{"formula": "monoclinic HfO2(001) on amorphous SiO2", "case": "interstitial H (charge +1; 1.5 Å into the amorphous SiO2 from the interface; nearest its centre are H at 0.0 Å, O at 1.0 Å and O at 2.1 Å) in a stack", "xc": "PBEsol on HSE06 geometries", "remark": "atoms' shifts narrowly missed their lab check; one small model of the interface", "defect-induced initial-state O 1s core-level shift for one atom 1.0 Å from the defect center [eV]": 1.80, "defect-induced initial-state O 1s core-level shift for one atom 2.1 Å from the defect center [eV]": 0.48, "defect-induced initial-state Si 2p core-level shift for one atom 2.3 Å from the defect center [eV]": 1.24, "defect-induced initial-state Hf 4f core-level shift for one atom 2.8 Å from the defect center [eV]": 0.78, "defect-induced initial-state O 1s core-level shift for one atom 3.0 Å from the defect center [eV]": 0.38, "defect-induced initial-state O 1s core-level shift for one atom 3.1 Å from the defect center [eV]": 0.39}